| Compound | Space group | Case | Theory | Result | lab value |
|---|---|---|---|---|---|
| Cr3WO8 | Pm | (001) biaxial strain, ε = -1% | DFT (PBE) | lattice constant a 4.776 Å; cell length b 2.912 Å; lattice parameter c 9.612 Å; theoretical density 5.813 g/cc; mean distance to the closest neighbouring atom 1.902 Å; distance from oxygen to the closest atom in its first coordination shell 1.844 Å | - |
| chalcopyrite magnesium silicon phosphide | - | - | DFT (PBEsol) | lattice constant a 5.735 Å; lattice parameter c 10.08 Å; theoretical density 2.292 g/cc; mean distance to the closest neighbouring atom 2.322 Å; distance from phosphorus to the closest atom in its first coordination shell 2.249 Å; maximum first-shell bond length around phosphorus 2.249 Å | a = 5.718 Å (chalcopyrite, 298 K), density = 2.3 g/cm³ (chalcopyrite, 298 K, X-ray) |
| Pd2TeSe3 | Pc | (001) biaxial strain, ε = -4.5% | rev-vdW-DF2 | lattice constant a 6.086 Å; cell length b 6.030 Å; theoretical density 7.346 g/cc; mean distance to the closest neighbouring atom 2.503 Å; distance from tellurium to the closest atom in its first coordination shell 2.619 Å; strain component in the direction normal to (001) 11.54 % | - |
| ReNa4N2S | P4/mmm | - | DFT (r2SCAN) | lattice constant a 3.902 Å; lattice parameter c 8.749 Å; theoretical density 4.215 g/cc; mean distance to the closest neighbouring atom 2.321 Å | - |